1. ZrSeHI (R3m), two-dimensional crystal, layer count 2: rev-vdW-DF2 calculated band gap 0.3 eV
2. Al13Mg3 (Amm2): LDA electronic density of states near the Fermi level (within about 0.4 eV) 0.360 states/eV per atom
3. FeSr2O3Br (P4/nmm), two-dimensional crystal, layer count 2: LDA calculated band gap 0.0 eV
4. ordered Ga1.5Al0.5NP (Amm2), Al(Ga)× (site 2 of 2), 32 atoms per supercell: MS1 calculated HOMO-LUMO gap 0.000 eV